Computed values

1. (101)-oriented alpha-cristobalite SiO2 with 4.9 Q3 Si-OH surface sites per nm², band of the skeletal bend at Al bonded to C and three O (mixed with the rock of CH3 bonded to C; one mode per cell) at the reacting site after the step O-SiMe3* + [AlMe2(OiPr)]2 → O-Al2Me3(OiPr)2* + SiMe4 (earlier: SiMe3(NMe2) binds at O-H and loses NMe2 as HNMe2), cell area 1.6 nm²: PBEsol (remark: such values missed their lab check in r2SCAN+rVV10; the product may have lower forms; less sure, as it couples to atoms that were held) ν̃_harm 321 cm^-1